With r2SCAN, we obtain for LaMg2PtGa (space group I4mm) a Ga 4s orbital occupancy per atom of 1.4, an occupied Ga 4s band centre relative to EF of -6.26 eV, a Ga 4p orbital occupancy per atom of 2.8 and an occupied Ga 4p band centre relative to EF of -1.92 eV.